DFT results

lithium imide (P21/m, no. 11) by r2SCAN+D3 => cell volume per atom 7.5 Å^3/atom
CsInSiF6 (P3m1) by r2SCAN+rVV10 => magnetization M 0.00 Bohr magnetons per atom
BePdS2 (P42/mmc, no. 131) by r2SCAN => mean sound velocity (Debye average) 3.09 km/s, maximum sound velocity over all directions 6.50 km/s, minimum sound velocity over all directions 2.38 km/s, polycrystalline acoustic impedance 26.0 MRayl, Cahill–Watson–Pohl κL,min at T = 300 K 0.86 W/mK
Cu2Si2Sr (I4/mmm, no. 139) by r2SCAN => r2SCAN square-wire resistivity ρ (w = 8 nm, T = 300 K) 18.5 μΩ cm